| Crystal | Symmetry | Case | Theory | Remark | Result |
|---|---|---|---|---|---|
| intermetallic La2PdCu3 | Pmm2 | - | PBEsol | - | formation enthalpy -0.34 eV per atom |
| scandium copper rhodium silicide (ScCuRhSi2) | I-4m2 | - | HSE06 | - | bulk elastic modulus 151 GPa |
| Sr2SiAl7 | P-4m2 | - | r²SCAN | - | cell volume per atom 22.0 Å³ per atom |
| Ba3GeS4O | R3m | - | HSE06 | without LO-TO splitting | highest-frequency Γ mode without LO–TO splitting 688 cm^-1 |
| Zr2Nb2CN | P2/m | - | SG4 | - | cell volume per atom 14.8 Å³ per atom |
| AuPbAsO4 | P-1 | - | r²SCAN | without LO-TO splitting | highest-frequency Γ mode without LO–TO splitting 835 cm^-1 |
| Al3BN2P2 | P-4m2 | - | LDA | doubtful: the gap is so narrow that the bands may be inverted | directionally averaged hole effective mass (harmonic mean) 0.413 m_0 |
| Ag2HgSnS2TeSe | P1 | - | HSE06 | - | formation enthalpy -0.30 eV per atom |
| cesium scandium sulfide (CsScS2) | P6_3/mmc | - | HISS | - | frequency of the lowest Γ-point optical mode (negative values denote imaginary frequencies) 49.60 cm^-1 |
| Sc3As2S | Immm | - | PBEsol | - | formation enthalpy -1.65 eV per atom |
| intermetallic Co4NiPtGa6 | I4/mmm | under 10 GPa pressure | r²SCAN | - | cell volume per atom 11.6 Å³ per atom |
| Cd3SSe2 | I-4m2 | - | Stillinger-Weber (force field) | - | frequency of the lowest Γ-point optical mode (negative values denote imaginary frequencies) 87.55 cm^-1 |
| Si5C2Ge3 | R3m | under 2 GPa pressure | r²SCAN | - | volume change -1.916 % |
| HfTiNbGe | P4mm | - | rVV10 | doubtful: it includes the strain energy of another functional's geometry | formation enthalpy -0.30 eV per atom |
| LaSO3Cl | P2_1/m | - | r²SCAN | - | mean high-frequency relative permittivity 2.773; directionally averaged long-wavelength refractive index 1.665 |
| Zn2Hg3STe4 | Cm | - | r2SCAN+D3(BJ)-ATM | - | cell volume per atom 30.1 Å³ per atom |
| CaZrIr2 | P4/mmm | -1.5% biaxial strain in the (001) plane | PBEsol | - | frequency of the lowest Γ-point optical mode (negative values denote imaginary frequencies) 88.74 cm^-1 |
| Rb2PdOSe | Imm2 | - | PBEsol | without LO-TO splitting | highest-frequency Γ mode without LO–TO splitting 415 cm^-1 |
| AgCuZnSiSe4 | I-4 | - | evGW@r2SCAN | - | theoretical electronic band gap 1.85 eV |
| Sn7Ge6Pb2Si | Pm | - | SevenNet-l3i5 (machine-learned potential) | - | cell volume per atom 30.8 Å³ per atom |
| Zn3Se2Te | Imm2 | ε_biax = -3% in the (001) plane | HSE06 | - | theoretical lowest direct bandgap 2.031 eV |
| magnesium cadmium zinc sulfide (MgCdZn2S4) | Cm | - | HSE06 | - | theoretical lowest direct bandgap 3.069 eV |
| Ru2CuAl3 | Cmmm | - | OFR2 | - | DOS within ~0.2 eV of E_F 0.319 states/eV per atom |
| NaCaSeCl | R3m | - | PBEsol | - | elastic stiffness constant C33 38.27 GPa; elastic stiffness constant C44 13.33 GPa; ν_H 0.266; polycrystalline longitudinal sound velocity 4.086 km s⁻¹; polycrystalline shear wave velocity 2.306 km s⁻¹; Debye temperature derived from elastic moduli 261.6 K |
| barium strontium magnesium antimonide (BaSr3Mg2Sb4) | Cm | - | r²SCAN | - | directionally averaged hole effective mass (harmonic mean) 0.393 m_0 |
| yttrium gold selenide (YAuSe2) | R-3m | - | PET-OMat-S (machine-learned potential) | - | cell volume per atom 31.1 Å³ per atom |
| SnGeSe4 | C2/m | ε_biax = +1.5% in the (100) plane | optB88-vdW | without LO-TO splitting | highest-frequency Γ mode without LO–TO splitting 232 cm^-1 |
| scandium hafnium nitride (ScHf2N3) | Immm | - | PET-MAD-S 1.6 (machine-learned potential) | without LO-TO splitting | highest-frequency Γ mode without LO–TO splitting 527 cm^-1 |
| In3AlNAs3 | Pmm2 | under 2 GPa pressure | GFN1-xTB (tight binding) | doubtful: it relaxed to a cell whose proportions differ from the given one's by over 8% | cell volume per atom 21.5 Å³ per atom |
| LaRuBN | P4/nmm | - | PBEsol | doubtful | bulk resistivity at room temperature 27.4 μΩ-cm |
| scandium titanium indium nitride (ScTi2InN) | P4/mmm | - | r²SCAN | - | DOS within ~0.4 eV of E_F 0.820 states/eV per atom |
| IrPtAl2 | Fm-3m | - | MACE-MPA-0 (machine-learned potential) | - | cell volume per atom 14.1 Å³ per atom |